According to PBEsol, Zr_{Hf} in HfNb₅C₃N₃ in P3m1 (substituted fraction x = 1/4) has an energy of substitution of 0.14 eV.

According to r2SCAN+rVV10, Hg_{Sb} (next to 6 Te) in GeSb₄STe₆ in P-3m1 (substituted fraction x = 1/16) has an energy of substitution of 0.38 eV.

At the r2SCAN level, vanadium incorporated on the Co sublattice in B2 CoFe (substituted fraction x = 1/16) (remark: doubtful) shows an energy of substitution of 0.45 eV.

According to HSE06, Pd_{Pt} in YPtCuGa₂ in P4/nmm (substituted fraction x = 1/6) (remark: doubtful: it includes the strain energy of another functional's geometry) has an energy of substitution of 0.37 eV.

According to PBEsol, Sc substituting for Cd in Cu2CdGeTe4 in I-42m (1 in 4) has an energy of substitution of -0.99 eV.

At the r2SCAN+D3(BJ)-ATM+SOC level, Mg_{Ta} (site 3 of 3) in 4H(a)-tantalum diselenide (substituted fraction x = 1/16) (remark: doubtful: it includes the strain energy of another functional's geometry) shows an energy of substitution of 1.39 eV.

At the r2SCAN level, Ge_{Al} (site 1 of 2) in YInAl₄N₆ in Cm (substituted fraction x = 1/12) shows an energy of substitution of 4.16 eV.

At the MS0 level, Bi_{Te} in Ag₃VTe₄ in P-43m (substituted fraction x = 1/16) (remark: doubtful: it includes the strain energy of another functional's geometry) shows an energy of substitution of 1.39 eV.